Simulation summary

orthorhombic Ca1 O4 Te1 (Pbcn, No. 60) by DD-PBE0 → computed largest spacing between adjacent energy levels near the Fermi level 5.590 eV, computed energy separation between the highest filled and lowest empty states 5.590 eV
tetragonal Ag1 Al1 Se2 (P-4m2, No. 115), Sn-for-Al substitution (Sn_Al), substitution level 1/8 by hybrid DFT (HSE06) → computed largest spacing between adjacent energy levels near the Fermi level 0.652 eV, computed energy separation between the highest filled and lowest empty states 0.329 eV, total spin moment ms of the cell 1 μB, largest local magnetic moment (spin contribution) 0.172 μB [expt.: undoped Ag1 Al1 Se2 (chalcopyrite, I-42d): band gap 2.55 eV]
Cd2ZnSSe2 (Pm) by PBE0 → computed largest spacing between adjacent energy levels near the Fermi level 2.318 eV, computed energy separation between the highest filled and lowest empty states 2.318 eV
triclinic H2 In1 O5 P1 (P-1, No. 2), neutral missing O atom (v_O) (site 4 of 5), periodic cell with 36 atoms by DFT (r2SCAN) → computed largest spacing between adjacent energy levels near the Fermi level 4.371 eV, computed energy separation between the highest filled and lowest empty states 4.371 eV